Within LDA+U+SOC, cesium lithium manganese telluride (CsLiMnTe2) (space group I-4m2) ((001) biaxial strain, ε = -0.8%) (remark: not the ground state) is found to have a net magnetic moment of 1.00 μB/atom.